Computed values

Within r2SCAN meta-GGA, the Σ3 (112)[1-10] symmetric tilt CSL boundary in CsCl-type IrAl with Al substituted by Ta (on the Al site under the strongest compression, 1 solute/0.88 nm²) (remark: not checked against measurements) is found to have a segregation energy E_seg (zero: solute substituting in bulk IrAl, negative: bound) of -0.53 eV.

Cu substituting for Ir at the metastable form of the coincidence interface of IrAl(110) with O-terminated α-quartz SiO2(0001) (solute replacing the most compressed Ir atom, one per 1.27 nm², 10:6 surface-cell coincidence, 0° rotation, strain on SiO2 1.4% and -0.6%) was studied in r2SCAN meta-GGA (remark: not checked against measurements; an idealized interface, with no sites tried inside the SiO2; the partner has distorted; the clean interface may be only metastable; the host has moments that may be an artifact), where its segregation energy E_seg (zero: solute substituting in bulk IrAl, negative: bound) equals -0.63 eV.